Calculated properties

thermal ALD of HfSi on Si-terminated HfSi(210) (axes b < c < a) from HfCpCl3, then Si3H8, doses: 10 Pa for 2 s then 100 Pa for 10 s, with 5 s purges; a mean-field microkinetic model on rev-vdW-DF2 (worse than guessing on published processes) (remark: this model missed its lab check; the model has no sink for the precursor's carbon, so any that stays limits growth; no growth of HfSi, with solid SiC favoured; that may be false, as this functional puts deposition too far uphill); net Hf atom uptake per ALD cycle at 100 °C: 0.00 atoms/nm²; net Si atom uptake per ALD cycle at 100 °C: 0.00 atoms/nm²; net Hf atom uptake per ALD cycle at 200 °C: 0.00 atoms/nm²; net Si atom uptake per ALD cycle at 200 °C: 0.00 atoms/nm²
HfCl₄/NH₃ thermal ALD of HfN (HfCl₄ dosed first) on Hf/N-terminated HfN(100), doses: 10 Pa for 2 s then 100 Pa for 10 s, with 5 s purges; a mean-field microkinetic model on r²SCAN+rVV10//rev-vdW-DF2 (worse than guessing on published processes) (remark: this model missed its lab check; the model lacks some of a nitride's states, so a lack of growth may be false; saturation is unsure, as dense layers rebuild the surface; no growth of HfN; that may be false, as this functional puts deposition too far uphill); net Hf atom uptake per ALD cycle at 400 °C: 0.00 atoms/nm²; net N atom uptake per ALD cycle at 400 °C: 0.00 atoms/nm²